{"compound": "ZrMoN2", "space_group": "Pmmn", "method": "r²SCAN", "atomic volume [Å3/atom]": 11.0}